Calculated properties

Formula  Space group  Theory  Calculated energy band gap [eV]
Ga4AlP5  R3m  HSE06 hybrid DFT  2.3